{"compound": "amorphous SiO2 with 4.1 OH per 100 Å² of surface", "system": "(2,4-dimethylpentadienyl)(ethylcyclopentadienyl)ruthenium adsorbed on a full inhibitor layer of butylphosphonic acid (bound by BuPO3H2 + OH* → PC4H10O3* + H2O; 3.4 per nm²), less one molecule per cell,, 1.45 nm² cell, gas at 10 Pa", "method": "transition-state theory on r2SCAN+rVV10", "remark": "not checked against measurements; one patch of a glass that a learned potential made; the slab has a lower form; with estimated vibrations", "log10 of the equilibrium fractional coverage by the intact molecule at 250 °C, ignoring reactions": -7.1}
{"compound": "bare Mo(110) surface", "system": "MoCl5 adsorbed on a full inhibitor layer of pinacolborane (bound by HBpin → BC6H12O2* + ½ H2; 2.6 per nm²), less one molecule per cell,, 1.54 nm² cell, gas at 10 Pa", "method": "transition-state theory on optB88-vdW//r2SCAN+rVV10", "remark": "not checked against measurements; with estimated vibrations", "log10 of the equilibrium fractional coverage by the intact molecule at 400 °C, ignoring reactions": 0.0}
{"compound": "bare W(110) surface", "system": "Mo(CO)6 adsorbed on a full inhibitor layer of iodoethane (bound by EtI → C2H4* + I* + ½ H2; 2.7 per nm²), less one molecule per cell,, 1.48 nm² cell, gas at 10 Pa", "method": "transition-state theory on optB88-vdW//r2SCAN+rVV10", "remark": "not checked against measurements; the reference layer relaxed to a lower form; with estimated vibrations", "log10 of the equilibrium fractional coverage by the intact molecule at 250 °C, ignoring reactions": -8.7}
{"compound": "bare Ru(0001) surface", "system": "HfCl4 adsorbed on a full inhibitor layer of HCOOH (bound by HCOOH → CHO2* + ½ H2; 7.6 per nm²), 1.57 nm² cell, gas at 10 Pa", "method": "transition-state theory on optB88-vdW//r2SCAN+rVV10", "remark": "not checked against measurements; with estimated vibrations", "log10 of the equilibrium fractional coverage by the intact molecule at 250 °C, ignoring reactions": -5.8}
{"compound": "amorphous Si3N4 surface with 4.3 NH2 nm⁻² and 4.3 NH nm⁻²", "system": "HfCl4 adsorbed on a full inhibitor layer of butyltrihydroxysilane (bound by Si(nBu)(OH)3 + NH2* → SiC4H11O3* + NH3; 3.4 per nm²), 1.16 nm² cell, gas at 10 Pa", "method": "transition-state theory on ωB97M-V//r2SCAN+rVV10", "remark": "not checked against measurements; it binds more strongly between the inhibitors; one patch of a glass that a learned potential made; rates may be too high at low temperature; the slab has a lower form; with estimated vibrations", "log10 of the equilibrium fractional coverage by the intact molecule at 250 °C, ignoring reactions": -1.5}
{"compound": "amorphous HfO2 with 6.7 OH per 100 Å² of surface", "system": "dichlorobis(cyclopentadienyl)hafnium adsorbed on a full inhibitor layer of acetic acid (bound by AcOH + OH* → C2H3O2* + H2O; 6.7 per nm²), 1.19 nm² cell, gas at 10 Pa", "method": "transition-state theory on r2SCAN+rVV10", "remark": "not checked against measurements; one patch of a glass that a learned potential made; with estimated vibrations", "log10 of the equilibrium fractional coverage by the intact molecule at 250 °C, ignoring reactions": -5.8}
{"compound": "amorphous Al2O3 with 7.2 OH per 100 Å² of surface", "system": "bis(ethylcyclopentadienyl)ruthenium adsorbed on a full inhibitor layer of bis(dimethylamino)dimethylsilane (bound by SiMe2(NMe2)2 + H* → SiC4H12N* + C2H7N; 1.8 per nm²), less one molecule per cell,, 1.11 nm² cell, gas at 10 Pa", "method": "transition-state theory on ωB97M-V//r2SCAN+rVV10", "remark": "not checked against measurements; one patch of a glass that a learned potential made; the slab has a lower form; with estimated vibrations", "log10 of the equilibrium fractional coverage by the intact molecule at 250 °C, ignoring reactions": -2.6}
{"compound": "bare TiN(100) surface", "system": "tetrakis(dimethylamido)hafnium adsorbed on a full inhibitor layer of acetylacetone (enol) (bound by Hacac → C5H7O2* + ½ H2; 3.4 per nm²), less one molecule per cell,, 1.78 nm² cell, gas at 10 Pa", "method": "transition-state theory on r2SCAN+rVV10", "remark": "not checked against measurements; with estimated vibrations", "log10 of the equilibrium fractional coverage by the intact molecule at 250 °C, ignoring reactions": -8.4}
{"compound": "hydroxylated monoclinic ZrO2(-111), with 4.5 bridging OH per nm²", "system": "MoCl5 adsorbed on a full inhibitor layer of aniline (bound by aniline + OH* → C6H6N* + H2O; 2.3 per nm²), less one molecule per cell,, 1.33 nm² cell, gas at 10 Pa", "method": "transition-state theory on optB88-vdW//r2SCAN+rVV10", "remark": "not checked against measurements; with estimated vibrations", "log10 of the equilibrium fractional coverage by the intact molecule at 400 °C, ignoring reactions": 0.0}